HSE12s predicts that SnIn2Pd4Ca [R-3m] has a DOS within ~0.4 eV of E_F of 0.277 states/eV per atom.

PBEsol gives a neutral Sn vacancy in SnIn5 [R32] (24-atom cell) (remark: doubtful) a DOS within ~0.4 eV of E_F of 0.538 states/eV per atom.

HSE03 predicts that Si substituting for Ge in NiSr2Ge [R3m] (1 in 7) has a DOS within ~0.4 eV of E_F of 0.674 states/eV per atom.

HSE06 predicts that rock-salt VN [Fm-3m] has a DOS within ~0.4 eV of E_F of 0.585 states/eV per atom.

HISS predicts that a neutral Al vacancy (12-fold site) in Al8Fe4Zr [C2/m] (26-atom cell) has a DOS within ~0.4 eV of E_F of 0.294 states/eV per atom, a spin polarization near E_F of -14.77 %, a total magnetization of the cell of 18.8 μ_B and a largest atomic spin magnetic moment of 2.700 μ_B.

OFR2 gives Pt2TiMgSr [I-4m2] a DOS within ~0.4 eV of E_F of 0.870 states/eV per atom.

PBEsol predicts that Ag substituting for In in InPd7 [Fm-3m] (1 in 4) has a DOS within ~0.4 eV of E_F of 1.220 states/eV per atom.

LDA gives Na substituting for Ca in Ir3Ca2O8 [R-3m] (1 in 4) a DOS within ~0.4 eV of E_F of 0.621 states/eV per atom.

LDA predicts that Ge substituting for Al in AlAg2TeSe4 [P1] (1 in 4) has a DOS within ~0.4 eV of E_F of 0.388 states/eV per atom.

r2SCAN+rVV10 gives a substitutional Pt atom in Ag [Fm-3m] (6.25% Pt) a DOS within ~0.4 eV of E_F of 0.266 states/eV per atom.

PBEsol gives a neutral Sn vacancy (site 2 of 4) in Sn5Ge7 [P2] (24-atom cell) a DOS within ~0.4 eV of E_F of 0.309 states/eV per atom.

OFR2 gives Mn2Ni4Au2N [I4/mmm] (remark: not the ground state) a DOS within ~0.4 eV of E_F of 0.605 states/eV per atom, a spin polarization near E_F of -13.43 % and a largest atomic spin magnetic moment of 3.504 μ_B.

HSE03 gives Pt3Mo8W [P2/m] a DOS within ~0.4 eV of E_F of 0.703 states/eV per atom.

HSEsol predicts that Nb6TaTi [Amm2] has a DOS within ~0.4 eV of E_F of 1.054 states/eV per atom.

HSE12 gives ZrPd3Ge3Si [Pm] a DOS within ~0.4 eV of E_F of 0.330 states/eV per atom.

r2SCAN+SOC gives a neutral Pd-on-Ti antisite in PdIrTi6 [Pm-3] (32-atom cell) a DOS within ~0.4 eV of E_F of 1.174 states/eV per atom.

PBEsol predicts that ordered SrPbSi0.25Ge0.75 [Pm] has a DOS within ~0.4 eV of E_F of 0.543 states/eV per atom and an enthalpy of mixing ΔH_mix from the Pnma end members SrPbSi and SrPbGe of 0.008 meV/atom.

TM gives MgRh2In [P4/mmm] a DOS within ~0.4 eV of E_F of 0.359 states/eV per atom.

vdW-DF3-opt2 gives BiAg6AsO8 [R3] a DOS within ~0.4 eV of E_F of 0.434 states/eV per atom.

PBEsol gives Re substituting for Ni in L10 NiFe [P4/mmm] (25% Re) a DOS within ~0.4 eV of E_F of 1.073 states/eV per atom, a spin polarization near E_F of -13.00 %, a total magnetization of the cell of 8.276 μ_B and a largest atomic spin magnetic moment of 1.904 μ_B.

r2SCAN gives a substitutional Pb atom in fcc Rh (1 in 27) a DOS within ~0.4 eV of E_F of 1.407 states/eV per atom.

r2SCAN predicts that Al substituting for Ge (10-fold site) in LaGe5 [Immm] (1 in 20) has a DOS within ~0.4 eV of E_F of 0.392 states/eV per atom.

r2SCAN predicts that W substituting for Ni in L12 Ni3Fe [Pm-3m] (1 in 24) has a DOS within ~0.4 eV of E_F of 0.657 states/eV per atom, a spin polarization near E_F of -54.01 %, a total magnetization of the cell of 39.24 μ_B and a largest atomic spin magnetic moment of 3.195 μ_B.

r2SCAN predicts that a neutral Pd-on-Ni antisite in PdNiGe [P4/nmm] (24-atom cell) has a DOS within ~0.4 eV of E_F of 0.204 states/eV per atom.

PBEsol gives a neutral Al-on-Au antisite in AlAu2Y3Mg3 [P-62m] (27-atom cell) a DOS within ~0.4 eV of E_F of 0.622 states/eV per atom.

rev-vdW-DF2 gives a neutral Al vacancy (next to 10 Al and 2 Cu) in CuAl7 [Fm-3m] (64-atom cell) a DOS within ~0.4 eV of E_F of 0.379 states/eV per atom.

vdW-DF-C09 predicts that CuAsSe [Pnma] has a DOS within ~0.4 eV of E_F of 0.153 states/eV per atom.

vdW-DF3-opt1 gives Sc substituting for Sr (13-fold site) in ordered Ba2.5Sr2.5Mg [C2/m] (1 in 15) a DOS within ~0.4 eV of E_F of 1.490 states/eV per atom.

v2-sregTM predicts that Hf2S [P6_3/mmc] has a DOS within ~0.4 eV of E_F of 0.443 states/eV per atom.

HISS predicts that Bi substituting for Ta (7-fold site) in Ta3B4 [Immm] (1 in 15) has a DOS within ~0.4 eV of E_F of 0.221 states/eV per atom.

HSE12 gives Pd2PtBa4 [I-42d] a DOS within ~0.4 eV of E_F of 0.439 states/eV per atom.

PBEsol predicts that W3TaN4 [C2] has a DOS within ~0.4 eV of E_F of 0.351 states/eV per atom, an ω_max(Γ) of the simulation cell of 586.7 cm-1 and an enthalpy of mixing ΔH_mix from the I41md end members WN and TaN of -5.993 meV/atom.